r2SCAN+rVV10 predicts that a gain peak (mostly the bend of OH bonded to Si; the lower in wavenumber of 2 such) in the infrared difference spectrum (after less before, reacting groups only, field normal to the surface, 20 cm-1 line width) of the step O-H* + SiMe3(NC4H8) → O-SiMe2(NC4H8)* + CH4 on amorphous SiO₂ with 4.1 OH/nm² (1.5 nm² cell) (remark: such values missed their lab check in r2SCAN+rVV10; one small patch, and a learned potential made the glass; the product may have lower forms) has a harmonic wavenumber of 1169 cm-1.